Calculated properties

α-BiB3O6 [No. 5] | r²SCAN | ρ: 4.93 g cm⁻³ | signed distance to the hull of all other phases (positive above): 12 meV per atom | E_coh per atom: 6.09 eV per atom; vs experiment: density = 4.8969 g/cm³ (single crystal)
AlCrF5 [No. 65] | r²SCAN+U | ρ: 2.86 g cm⁻³ | signed distance to the hull of all other phases (positive above): 84 meV per atom
Sr3Cr10O16 [No. 25] | r²SCAN+U | ρ: 4.85 g cm⁻³ | signed distance to the hull of all other phases (positive above): 37 meV per atom | D(E_F): 0.02 per eV per atom
PtGeS [No. 29] | r²SCAN | ρ: 9.70 g cm⁻³ | signed distance to the hull of all other phases (positive above): -215 meV per atom | E_coh per atom: 4.85 eV per atom
CuAu2TaTe4 [No. 111] | r²SCAN+rVV10 | ρ: 8.40 g cm⁻³ | signed distance to the hull of all other phases (positive above): -2 meV per atom | E_coh per atom: 4.00 eV per atom
YMgCu [No. 189] | r²SCAN | ρ: 4.59 g cm⁻³ | signed distance to the hull of all other phases (positive above): 0 meV per atom | E_coh per atom: 3.45 eV per atom | D(E_F): 0.77 per eV per atom
Pt2SeBr2 [No. 15] | r²SCAN+rVV10 | ρ: 8.68 g cm⁻³ | signed distance to the hull of all other phases (positive above): 25 meV per atom | E_coh per atom: 3.89 eV per atom
K4CuF6 [No. 139] | r²SCAN | ρ: 3.01 g cm⁻³ | signed distance to the hull of all other phases (positive above): 24 meV per atom | E_coh per atom: 3.81 eV per atom | D(E_F): 0.10 per eV per atom